Cr-Fe compound Cr3Fe (space group R-3m, #166), (0001) slab, 4.8 Å film by DFT (r2SCAN) (remark: doubtful) -> density of states within about 0.2 eV of the Fermi level 0.974 states/eV per atom, spin polarisation near the Fermi level 38.87 %, largest spin moment on one atom 3.565 μB
YCuSTe (space group P21/c), (010) surface, 7.4 Å film by DFT (PBEsol) -> ionization potential 5.08 eV
La4PSe2S (space group I4/mmm, #139) by hybrid DFT (HSE06) -> volume 27.2 Å³ per atom
Fe-Co-Pt-Ni compound Fe11Co2Pt2Ni (space group Pmm2, #25), Ga-for-Fe substitution (site 5 of 7), 1 in 22 by DFT (PBEsol) -> density of states within about 0.4 eV of the Fermi level 0.874 states/eV per atom, spin polarisation near the Fermi level -51.38 %, net spin moment of the cell 65.41 μB, largest spin moment on one atom 2.791 μB
YNi2Ge (yttrium nickel germanide) (space group P63/mmc, #194), (10-10) slab, 3.5 Å film by DFT-LDA -> density of states within about 0.2 eV of the Fermi level 0.975 states/eV per atom
MnBiO4 (manganese bismuth oxide) (space group Cmmm, #65), Cd-for-Mn substitution, 1 in 4 by DFT (PBEsol) -> substitution energy 2.52 eV
HfMoGa6 (space group P4/mmm), neutral Mo vacancy, 32-atom cell by r2SCAN+SOC (remark: doubtful: the average over energy may be far from the value at the Fermi level itself, and can even change the other way) -> density of states within about 0.4 eV of the Fermi level 0.270 states/eV per atom
Bi2In2Sb2Te9 (space group C2/m, #12), free-standing 2D crystal, 1 layer by HSE06+D3(BJ) -> calculated smallest direct gap 1.036 eV
Ca2RuRhO6 (calcium ruthenium rhodium oxide) (space group C2/m, #12) by DFT (PBEsol) -> longitudinal speed of sound in a polycrystal 7.005 km/s, transverse speed of sound in a polycrystal 3.783 km/s, elastic Debye temperature 567.1 K
SrGaSiH (space group P3m1, #156), Al-for-Ga substitution, 1 in 9 by PBE0 -> calculated widest gap near the Fermi level 1.638 eV, calculated gap between filled and empty levels 1.638 eV
Ti-Pt compound TiPt2, slab cut parallel to the (010) plane, about 8 Å thick, with Ag for the outermost Pt by v2-sregTM -> net magnetic moment 0.20 μB per atom
MgRhSi2 (magnesium rhodium silicide) (space group Cmcm, #63), (010) slab, 13.4 Å film by hybrid DFT (HSE06) (remark: doubtful: it includes the strain energy of another functional's geometry) -> surface energy 1.27 J/m²
MgBiO3 (magnesium bismuth oxide) (space group R-3, #148) by hybrid DFT (HSE06) -> calculated widest gap near the Fermi level 1.796 eV, calculated gap between filled and empty levels 1.796 eV
InPd4Sb3 (indium palladium antimonide) (space group Imm2, #44), (010) slab, 11.2 Å film by DFT (PBEsol) -> work function 4.76 eV
Ag-Cu-In compound AgCu6In (space group P-6m2, #187) by HISS -> density of states within about 0.4 eV of the Fermi level 0.188 states/eV per atom
La-Zn-Ga compound LaZnGa3 (space group P21/m, #11) by DFT (r2SCAN) (remark: without LO-TO splitting) -> highest zone-center phonon frequency 229 cm⁻¹
Hf6InN (hafnium indium nitride) (space group R-3, #148), (11-20) slab, 12.6 Å film by hybrid DFT (HSE06) (remark: doubtful: it includes the strain energy of another functional's geometry) -> surface energy 2.09 J/m²
Mo5Ge3C (space group P63/mcm, #193), Pb-for-Mo substitution (8-fold site), 1 in 20 by r2SCAN+rVV10+SOC -> density of states within about 0.4 eV of the Fermi level 0.687 states/eV per atom
InMnGaF6 (indium manganese gallium fluoride) (space group P312, #149) by DFT (PBEsol) (remark: without LO-TO splitting) -> highest zone-center phonon frequency 485 cm⁻¹
MgPd2Ga (space group P63/mmc), Sn substituting for Ga, 1 in 8 by PET-OMAD-S (machine-learned potential) -> substitution energy 0.25 eV
Y-Pd-Ag compound Y4Pd2Ag (space group R-3m, #166), (10-11) slab, 12.6 Å film by DFT (r2SCAN) -> density of states within about 0.2 eV of the Fermi level 0.743 states/eV per atom
VNbO4 (vanadium niobium oxide) (space group Cmm2, #35) by optB88-vdW -> net magnetic moment 0.30 μB per atom
Sc-Ti compound ScTi3 (space group Cmcm, #63) by TM -> density of states within about 0.2 eV of the Fermi level 0.895 states/eV per atom
YCuBC (space group P4/nmm), (100) surface, 8.9 Å film by DFT (PBEsol) -> density of states within about 0.2 eV of the Fermi level 0.349 states/eV per atom